Calculated properties

* Ca3Sr2Zn4 (space group P2_1/c): DFT (r2SCAN) elastic constant (C46) 1.5 GPa
* CrO4Y (space group I4_1/a): r2SCAN+U elastic constant (C16) 28.5 GPa
* Cs3Sb2(NO3)3F6 (space group C2/c): DFT (r2SCAN) elastic constant (C44) 8.0 GPa, elastic constant (C55) 6.1 GPa, elastic constant (C66) 4.6 GPa, elastic constant (C15) -2.8 GPa, elastic constant (C25) 0.5 GPa, elastic constant (C35) -0.1 GPa
* BaCu2F8 (space group C2): DFT (r2SCAN) elastic constant (C11) 66.6 GPa, elastic constant (C12) 15.1 GPa, elastic constant (C13) 28.3 GPa, elastic constant (C22) 42.3 GPa, elastic constant (C23) 25.2 GPa, elastic constant (C33) 48.2 GPa
* C4K3N4O2Tc (space group P-1): DFT (r2SCAN) elastic constant (C11) 31.2 GPa, elastic constant (C12) 18.9 GPa, elastic constant (C13) 12.3 GPa, elastic constant (C22) 39.2 GPa, elastic constant (C23) 19.9 GPa, elastic constant (C33) 31.6 GPa
* CsAgNpS3 (space group Cmcm): r2SCAN+rVV10 elastic constant (C44) 17.4 GPa, elastic constant (C55) 28.1 GPa, elastic constant (C66) 17.3 GPa
* Co4Ga3Ti (space group I4/mmm): DFT (r2SCAN) elastic constant (C11) 330 GPa, elastic constant (C12) 73.7 GPa, elastic constant (C13) 123 GPa, elastic constant (C33) 299 GPa, elastic constant (C44) 122 GPa, elastic constant (C66) 65.7 GPa
* NPtV3 (space group Pm-3m): DFT (r2SCAN) elastic constant (C11) 451 GPa, elastic constant (C12) 113 GPa, elastic constant (C44) 131 GPa
* CuIrZr4 (space group Cmmm): DFT (r2SCAN) elastic constant (C11) 202 GPa, elastic constant (C12) 112 GPa, elastic constant (C13) 111 GPa, elastic constant (C22) 176 GPa, elastic constant (C23) 106 GPa, elastic constant (C33) 205 GPa
* SrMg3TiN4 (space group Cm): DFT (r2SCAN) elastic constant (C11) 193 GPa, elastic constant (C12) 79.4 GPa, elastic constant (C13) 78.6 GPa, elastic constant (C22) 221 GPa, elastic constant (C23) 61.2 GPa, elastic constant (C33) 179 GPa
* Ge3HfPt3Sc2 (space group Amm2): DFT (r2SCAN) elastic constant (C44) 68.4 GPa, elastic constant (C55) 73.2 GPa, elastic constant (C66) 82.4 GPa
* FeMg4O5 (space group P-1): r2SCAN+U elastic constant (C24) 4.1 GPa, elastic constant (C25) 3.2 GPa, elastic constant (C26) -5.9 GPa, elastic constant (C34) 18.0 GPa, elastic constant (C35) -7.3 GPa, elastic constant (C36) -3.3 GPa
* Cr4CuFeS4Se4 (space group F-43m): DFT (r2SCAN) elastic constant (C11) 127 GPa, elastic constant (C12) 60.6 GPa, elastic constant (C44) 43.8 GPa
* As3La2MnPd4 (space group P-4m2): DFT (r2SCAN) elastic constant (C11) 161 GPa, elastic constant (C12) 66.6 GPa, elastic constant (C13) 98.3 GPa, elastic constant (C33) 130 GPa, elastic constant (C44) 38.8 GPa, elastic constant (C66) 31.7 GPa
* B2Fe3O6 (space group Pnnm): r2SCAN+U elastic constant (C44) 41.1 GPa, elastic constant (C55) 52.1 GPa, elastic constant (C66) 43.3 GPa
* Al2Au2MgSr (space group P-3m1): DFT (r2SCAN) elastic constant (C11) 154 GPa, elastic constant (C12) 62.5 GPa, elastic constant (C13) 29.6 GPa, elastic constant (C33) 99.6 GPa, elastic constant (C44) 26.8 GPa, elastic constant (C14) 0.9 GPa